DFT results

Crystal & Symmetry & Method & Remark & Result \\
\hline
YNbO$_4$ & P2/c & SOGGA & - & ε$_∞$ (isotropic average) 4.975; directionally averaged long-wavelength refractive index 2.230 \\
CsIn$_3$Br$_4$ & Cmmm & DFT (r2SCAN) & - & E$_{form}$ -1.11 eV/atom \\
Ga$_3$SeP$_2$ & Immm & PET-OMat-S (machine-learned potential) & without LO-TO splitting & highest optical phonon frequency at Γ 242 1/cm \\
SrTaNO$_2$ & P4mm & SevenNet-l3i5 (machine-learned potential) & - & softest optical mode frequency at q = 0 (negative if unstable) 94.42 1/cm \\
Ti4GeC2P & P-6m2 & PET-OMAD-S (machine-learned potential) & without LO-TO splitting & highest optical phonon frequency at Γ 619 1/cm \\
AlGa$_3$S$_2$Se$_4$ & Cm & DFT (PBEsol) & - & softest optical mode frequency at q = 0 (negative if unstable) 54.74 1/cm \\
Zr$_3$PdPt$_2$Zn$_3$In$_3$ & Imm2 & WC & doubtful: it includes the strain energy of another functional's geometry & enthalpy of mixing ΔH$_{mix}$ from the F$\bar{4}$3m end members ZrPtZnIn and ZrPdZnIn -0.874 meV atom⁻¹ \\
ScAgZnAl & F$\bar{4}$3m & DFT (PBEsol) & without LO-TO splitting & highest optical phonon frequency at Γ 241 1/cm \\